| compound | case | functional | remark | energy of the doublet relative to the quartet [kJ/mol] |
|---|---|---|---|---|
| gaseous RhHF5 | - | ωB97M-V//ωB97X-D3(BJ) | the doublet is spin-contaminated, so the true gap may be twice this; a species has a lower, rearranged form | 28.7 |
| gaseous RhCl2 | - | r2SCAN-D4//ωB97X-D3(BJ) | the doublet is spin-contaminated, so the true gap may be twice this | 32.6 |
| gaseous Co(tfac)2 | tfac: trifluoroacetylacetonato | PBE0-D3(BJ) | - | 51.2 |
| gaseous Ir(HCOO)F5 | - | r2SCAN-D4//ωB97X-D3(BJ) | the doublet is spin-contaminated, so the true gap may be twice this; strong spin-orbit coupling is left out | 8.4 |
| gaseous Co(NH2NH)Cl | - | ωB97M-V//ωB97X-D3(BJ) | - | 39.9 |
| gaseous ReBr4 | - | ωB97M-V//PBE0-D3(BJ) | a ground state's spin is unsure | 19.8 |
| gaseous Co(OAc)2 | - | ωB97M(2)//PBE0-D3(BJ) | - | 18.7 |
| gaseous Co(NH2NH)(acac) | acac: acetylacetonate | r2SCAN-D4//ωB97X-D3(BJ) | a ground state's spin is unsure | -23.3 |